First-principles data

Mg2PbAsBr3 (P4/mmm) was studied in PET-OMat-S (machine-learned potential), where its B0 equals 38 GPa.
ordered AlSe0.75S0.25 (P3m1) was studied in RPBE+D3+SOC, where its theoretical energy gap equals 1.28 eV.